formula, case, method, remark, "average ICOHP of the intact Cu–Cu back bonds before surface modification, for a lifted surface Cu that binds 3 added I [eV]", mean ICOHP of unbroken backbonds to Cu after surface modification (lifted surface Cu bound to 3 of the added I atoms) [eV]
"I-adsorbed Cu(110) (θ = 11.2 I/nm², initially adsorbate-free surface)", 0.72 nm² cell, r2SCAN+rVV10, "a rebuilt layer, which a real surface needn't reach; from a provisional projection", -1.03, -0.79